DFT results

According to r2SCAN + spin-orbit coupling, Sr2CaSb2 (space group P-3m1) has a r2SCAN gap with the coupling of 0.65 eV.
At the r2SCAN + spin-orbit coupling level, CaMg30ZnO32 (space group P4/mmm) shows a r2SCAN gap with the coupling of 4.96 eV.
At the r2SCAN + spin-orbit coupling level, HgZnO2 (space group R-3m) shows a r2SCAN gap with the coupling of 1.12 eV.
At the r2SCAN + spin-orbit coupling level, NaY2PaS6 (space group R3) shows a r2SCAN gap with the coupling of 2.19 eV.